Computed values

DFT-r2SCAN run on OsAl (Pm-3m), V on Os's site (remark: not checked against measurements) finished: solution energy of V relative to bulk V and bulk Os = 0.33 eV
r²SCAN+rVV10 run on Ge(100)-(2×1), with one SH and one H on each dimer, and every SH on the same side of the row, band of the Ge-S stretch of SH bonded to Ge (2 modes per cell) at the reacting site after the step S-H* + Hf(NMe2)4 → S-Hf(NMe2)3* + HNMe2, 1.3 nm² cell (remark: not checked against measurements; the product may have lower forms) finished: IR band intensity per simulation cell (electric field along the surface normal) = 2.5 km/mol
harmonic transition-state theory on RPBE//rev-vdW-DF2 run on surface step Si3H8(ads) → SiH3SiH2(ads) + SiH3(ads) on Co/Si-terminated CoSi(100) with a preadsorbed CH2CHCH2 coverage of 3.4 nm⁻², slab cell with a surface area of 1.17 nm² (remark: the layer rearranges into a higher form than its reference, and a lower one may exist; it may split as it lands; the barrier may be far too high, as the path may not begin at the reactant's lowest pose; a lower path, on which other bonds change too, may exist; the reactant is unbound in this method, so this means little) finished: log10 of the forward rate constant in s⁻¹ at 200 °C = -13.5, log10 of the forward rate constant in s⁻¹ at 300 °C = -9.2, log10 of the forward rate constant in s⁻¹ at 400 °C = -6.1
HSE06 ΔSCF on r²SCAN+rVV10 geometries run on F/AlN(0001) at θ = 0.75 F per surface Al, surface Al atom (bonded to 3 N, and to Br of the adsorbate; 1.8 Å below the adsorbate-free surface's top heavy atom) beside intact adsorbed HBr, adsorbed at a surface density of 1.00 × 10¹⁴ per cm² (remark: its lab check passed, but had no case like this; the slab has an unscreened polarization field; the slab's own field lowers the top's lines by roughly 0.55 eV against the substrate's; at best metastable, as a reacted form is lower; a bond of the surface opens) finished: ΔBE(Al 2p3/2) vs. the substrate peak = 0.30 eV
r²SCAN + T-matrix and Boltzmann transport run on 4H-carborundum, tantalum interstitial defect, 4H polytype, +3 charge state, defect concentration 1×10²⁰ cm⁻³, free-carrier scattering neglected (remark: this method missed its lab check on dopants that give free carriers; the defect's scattering is probably a little low) finished: κL (⊥ c, 300 K) = 103 W m-1 K-1, c-axis lattice thermal conductivity κL at room temperature = 90.4 W m-1 K-1
PBE0-D3(BJ)/SMD//B3LYP-D4 run on corner-site SiH-Si bond of a Si10 cluster model of H-terminated Si(111), oxidized in water by ClO⁻, 3 more waters included explicitly, 1 mol dm⁻³ etchant, oxidation proceeds stepwise (remark: this method missed its lab check) finished: G_rel of the reactant complex (RC) at 25 °C, with the infinitely separated reactants set to zero = 29.2 kJ mol⁻¹, first transition-state free energy referenced to the reactants at infinite separation (silicon–oxygen bond formation, 25 °C) = 48.0 kJ mol⁻¹, relative Gibbs energy of the intermediate (bond unbroken, 25 °C, separated reactants = 0) = 41.8 kJ mol⁻¹, Gibbs energy of the second transition state relative to the separated reactants (Si-O forms, Si-Si breaks and O-Cl breaks, 25 °C) = 52.6 kJ/mol, Gibbs energy ΔG of the post-reactive complex relative to the reactants at infinite separation (25 °C) = -387.7 kJ mol⁻¹
r²SCAN-D4//rev-vdW-DF2 run on solid Al(C14H23N2O2)(Me)2 (C14H23N2O2 has SMILES CC(C1=NC(C(C)C)CO1)=C1[N-]C(C(C)C)CO1), crystalline molecular solid of P212121 symmetry, 8 formula units per primitive unit cell (remark: the same calculation in rev-vdW-DF2 missed its lab check on differences between like compounds) finished: electronic sublimation energy (no vibrational corrections) = 107.0 kJ mol⁻¹, latent heat of sublimation at 298 K, estimated by subtracting 2RT from the static energy = 102.1 kJ mol⁻¹, D4 dispersion contribution to the static sublimation energy = 70.5 kJ mol⁻¹
PBE0-D3(BJ)/SMD//B3LYP-D4 run on the aqueous oxidation of the Si-Ge bond of Si(OH)2-Ge on an edge of a ten-atom cage cut from silicon and capped with H, as on a (100) face, with Si elsewhere (a cluster model of SiGe) by HO2⁻, 3 further explicit waters, etchant at 1 mol/L, multistep oxidation (remark: this method missed its lab check) finished: G_rel of the reactant complex (RC) at 25 °C, with the infinitely separated reactants set to zero = -26.8 kJ mol⁻¹, first transition-state free energy referenced to the reactants at infinite separation (silicon–oxygen bond formation, 25 °C) = 23.4 kJ mol⁻¹, Gibbs free energy of the intermediate (adduct) relative to the separated reactants at 25 °C = -11.2 kJ mol⁻¹, ΔG(TS2) vs. separated reactants (Ge–O forming, Si–Ge and O–O breaking, H transfer, 25 °C) = -2.0 kJ mol⁻¹, Gibbs energy ΔG of the post-reactive complex relative to the reactants at infinite separation (25 °C) = -439.7 kJ mol⁻¹